{"formula": "O_N in the TiN(001)/a-HfO2/TiN(001) stack with 5.2 excess O per nm²", "case": "electrode surface layer at interface 1, local coordination 1×Hf + 5×Ti, areal concentration 8.6×10¹³ cm⁻²", "xc": "r²SCAN", "remark": "one site in one model", "length of the shortest bond formed by the O atom, with Ti [Å]": 2.07, "Bader partial charge of O [e]": -1.39}
{"formula": "O on N's site in a stack of orthorhombic Hf0.5Zr0.5O2 between TiN(111) electrodes", "case": "1.2 Å inside the electrode from interface 1, at a site bonded to 6 Ti, 6.3×10¹³ per cm²", "xc": "r²SCAN", "remark": "one site in one model", "length of the shortest bond formed by the O atom, with Ti [Å]": 2.13, "Bader partial charge of O [e]": -1.48}